Computed values

crystal & functional & shortest interfacial C–Mo bond, adsorbate C to surface Mo [Å] & shortest interfacial N–Mo bond, adsorbate N to surface Mo [Å] & C–N bond distance in the adsorbate [Å] \\
\hline
CN* on Mo(110) & rev-vdW-DF2 & 2.06 & 2.08 & 1.30 \\